Simulation summary

α-GaN, substitutional Os impurity at the Ga site, net magnetization 0 μB (q = +1), 1 μB (q = 0)
functional: HSE06
remark: such values missed their lab check
structural relaxation energy of the q = +1 state from the atomic positions of the q = 0 state: 0.68 eV
electron–phonon coupling strength (Huang–Rhys factor) in charge state +1, from the geometry of charge state 0: 22
effective vibrational quantum ħΩ at charge +1 along the generalized coordinate Q between charge states +1 and 0: 26 meV
structural relaxation energy of the q = 0 state from the atomic positions of the q = +1 state: 0.60 eV
electron–phonon coupling strength (Huang–Rhys factor) in charge state 0, from the geometry of charge state +1: 19
effective vibrational quantum ħΩ at charge 0 along the generalized coordinate Q between charge states +1 and 0: 26 meV

diamond cubic Si in Fd-3m, No. 227, Zr interstitial defect, net magnetization 2 μB (q = +2), 3 μB (q = +1)
functional: DD-r2SCAN
remark: the spin is unsure; such values missed their lab check
structural relaxation energy of the q = +2 state from the atomic positions of the q = +1 state: 0.08 eV
electron–phonon coupling strength (Huang–Rhys factor) in charge state +2, from the geometry of charge state +1: 2.9
effective vibrational quantum ħΩ at charge +2 along the generalized coordinate Q between charge states +2 and +1: 26 meV
structural relaxation energy of the q = +1 state from the atomic positions of the q = +2 state: 0.08 eV
electron–phonon coupling strength (Huang–Rhys factor) in charge state +1, from the geometry of charge state +2: 2.7
effective vibrational quantum ħΩ at charge +1 along the generalized coordinate Q between charge states +2 and +1: 28 meV

zircon-type HfSiO4, O-site vacancy, net magnetization 0 μB (q = -2), 1 μB (q = -3)
functional: DD-r2SCAN
remark: the spin is unsure; a lower electronic state was found; such values missed their lab check
structural relaxation energy of the q = -2 state from the atomic positions of the q = -3 state: 0.97 eV
electron–phonon coupling strength (Huang–Rhys factor) in charge state -2, from the geometry of charge state -3: 20
effective vibrational quantum ħΩ at charge -2 along the generalized coordinate Q between charge states -2 and -3: 40 meV
structural relaxation energy of the q = -3 state from the atomic positions of the q = -2 state: 0.90 eV
electron–phonon coupling strength (Huang–Rhys factor) in charge state -3, from the geometry of charge state -2: 18
effective vibrational quantum ħΩ at charge -3 along the generalized coordinate Q between charge states -2 and -3: 39 meV

monoclinic HfO2, substitutional N impurity at the O site, 3-coordinate O site, mean O–Hf bond length 2.08 Å, spin-only moments 1 μB (charge +4) and 0 μB (charge +3), charge +3 in a higher-lying local minimum
functional: HSE06
remark: it has rearranged away from the named sites; one charge is never the lowest (negative U); such values missed their lab check
structural relaxation energy of the q = +4 state from the atomic positions of the q = +3 state: 1.78 eV
electron–phonon coupling strength (Huang–Rhys factor) in charge state +4, from the geometry of charge state +3: 54
effective vibrational quantum ħΩ at charge +4 along the generalized coordinate Q between charge states +4 and +3: 30 meV
structural relaxation energy of the q = +3 state from the atomic positions of the q = +4 state: 1.79 eV
electron–phonon coupling strength (Huang–Rhys factor) in charge state +3, from the geometry of charge state +4: 39
effective vibrational quantum ħΩ at charge +3 along the generalized coordinate Q between charge states +4 and +3: 42 meV

4H-SiC in P63mc, No. 186, Ti interstitial defect, net magnetization 1 μB (q = +3), 2 μB (q = +2)
functional: DD-r2SCAN
remark: such values missed their lab check
structural relaxation energy of the q = +3 state from the atomic positions of the q = +2 state: 0.38 eV
electron–phonon coupling strength (Huang–Rhys factor) in charge state +3, from the geometry of charge state +2: 6.7
effective vibrational quantum ħΩ at charge +3 along the generalized coordinate Q between charge states +3 and +2: 48 meV
structural relaxation energy of the q = +2 state from the atomic positions of the q = +3 state: 0.44 eV
electron–phonon coupling strength (Huang–Rhys factor) in charge state +2, from the geometry of charge state +3: 7.4
effective vibrational quantum ħΩ at charge +2 along the generalized coordinate Q between charge states +3 and +2: 53 meV

beta-Si3N4, substitutional P impurity at the Si site adjacent to a H interstitial defect, net magnetization 0 μB (q = 0), 1 μB (q = -1)
functional: r2SCAN
remark: it has rearranged away from the named sites; one charge is never the lowest (negative U); from an extrapolated curve; such values missed their lab check
structural relaxation energy of the q = -1 state from the atomic positions of the q = 0 state: 1.70 eV
electron–phonon coupling strength (Huang–Rhys factor) in charge state -1, from the geometry of charge state 0: 43

α-Al2O3, substitutional S impurity at the O site, net magnetization 1 μB (q = +5), 0 μB (q = +4)
functional: r2SCAN
remark: it has rearranged away from the named sites; an unsure charge correction; such values missed their lab check
structural relaxation energy of the q = +5 state from the atomic positions of the q = +4 state: 1.34 eV
electron–phonon coupling strength (Huang–Rhys factor) in charge state +5, from the geometry of charge state +4: 28
effective vibrational quantum ħΩ at charge +5 along the generalized coordinate Q between charge states +5 and +4: 39 meV
structural relaxation energy of the q = +4 state from the atomic positions of the q = +5 state: 1.43 eV
electron–phonon coupling strength (Huang–Rhys factor) in charge state +4, from the geometry of charge state +5: 23
effective vibrational quantum ħΩ at charge +4 along the generalized coordinate Q between charge states +5 and +4: 54 meV

InGaZnO4 in P2/m, W on In's site next to interstitial H, with its cations ordered, on the In site with 6 O neighbours at a mean 2.19 Å, net spin 1 μB at charge +3 and 2 μB at charge +2
functional: HSE06
remark: the pair isn't bound at some charges; from an extrapolated curve; such values missed their lab check
structural relaxation energy of the q = +2 state from the atomic positions of the q = +3 state: 0.88 eV
electron–phonon coupling strength (Huang–Rhys factor) in charge state +2, from the geometry of charge state +3: 20

α-quartz SiO2, substitutional Br impurity at the O site, net magnetization 1 μB (q = 0), 0 μB (q = -1)
functional: HSE06
remark: such values missed their lab check
structural relaxation energy of the q = 0 state from the atomic positions of the q = -1 state: 2.59 eV
electron–phonon coupling strength (Huang–Rhys factor) in charge state 0, from the geometry of charge state -1: 110
effective vibrational quantum ħΩ at charge 0 along the generalized coordinate Q between charge states 0 and -1: 22 meV
structural relaxation energy of the q = -1 state from the atomic positions of the q = 0 state: 1.87 eV
electron–phonon coupling strength (Huang–Rhys factor) in charge state -1, from the geometry of charge state 0: 62
effective vibrational quantum ħΩ at charge -1 along the generalized coordinate Q between charge states 0 and -1: 26 meV

monoclinic ZrO2 in P21/c, S on O's site, on the O site with 3 Zr neighbours at a mean 2.09 Å, net spin 0 μB at charge +6 and 1 μB at charge +5, in a metastable form at charge +6
functional: r2SCAN
remark: it has rearranged away from the named sites; one charge is never the lowest (negative U); an unsure charge correction; from an extrapolated curve; such values missed their lab check
structural relaxation energy of the q = +6 state from the atomic positions of the q = +5 state: 2.39 eV

HfZrO4 in Pc, No. 7, substitutional Mn impurity at the Hf site, net magnetization 2 μB (q = +1), 3 μB (q = 0)
functional: HSE06
remark: the spin is unsure; may be a broken-symmetry spin state; such values missed their lab check
structural relaxation energy of the q = +1 state from the atomic positions of the q = 0 state: 1.08 eV
electron–phonon coupling strength (Huang–Rhys factor) in charge state +1, from the geometry of charge state 0: 34
effective vibrational quantum ħΩ at charge +1 along the generalized coordinate Q between charge states +1 and 0: 26 meV
structural relaxation energy of the q = 0 state from the atomic positions of the q = +1 state: 1.17 eV
electron–phonon coupling strength (Huang–Rhys factor) in charge state 0, from the geometry of charge state +1: 35
effective vibrational quantum ħΩ at charge 0 along the generalized coordinate Q between charge states +1 and 0: 28 meV

zinc-blende SiGe in F-43m, No. 216, substitutional Pt impurity at the Si site, chemically ordered alloy, total spin moment of 2 μ_B in the 0 charge state and 1 μ_B in the -1 charge state
functional: r2SCAN
remark: the same atoms are lower as another defect; the spin is unsure; a lower electronic state was found; such values missed their lab check
structural relaxation energy of the q = 0 state from the atomic positions of the q = -1 state: 0.14 eV
electron–phonon coupling strength (Huang–Rhys factor) in charge state 0, from the geometry of charge state -1: 13
effective vibrational quantum ħΩ at charge 0 along the generalized coordinate Q between charge states 0 and -1: 11 meV
structural relaxation energy of the q = -1 state from the atomic positions of the q = 0 state: 0.07 eV
electron–phonon coupling strength (Huang–Rhys factor) in charge state -1, from the geometry of charge state 0: 6.5
effective vibrational quantum ħΩ at charge -1 along the generalized coordinate Q between charge states 0 and -1: 11 meV